crystal; case; method; remark; result
fluorinated m-HfO₂(1̄11) slab with F coverage of 18.3 nm⁻²; one impact of a neutral 50 eV Kr atom, incident along the normal, aimed at a point 0.1 Å from the highest Hf atom, on a line that passes 0.54 Å from F 1.8 Å above the top and 0.10 Å from Hf at the top, slab at 0 K; r2SCAN molecular dynamics; one trajectory, not a mean; "final kinetic energy Ek of the atoms left behind after a 455 fs simulation 9.97 eV; final potential energy gain after 455 fs 16.75 eV; final energy loss to the surrounding solid through damping after 455 fs 18.26 eV"
bare Ru(0001) slab; one impact of a neutral 75 eV Ar atom, incident along the normal, aimed at a point 0.1 Å from the middle of the widest gap between the top atoms, on a line that passes 1.46 Å from Ru at the top and 1.58 Å from Ru at the top, slab at 0 K; r2SCAN molecular dynamics; one trajectory, not a mean; "final kinetic energy Ek of the atoms left behind after a 700 fs simulation 8.42 eV; final potential energy gain after 700 fs 15.54 eV; final energy loss to the surrounding solid through damping after 700 fs 42.21 eV"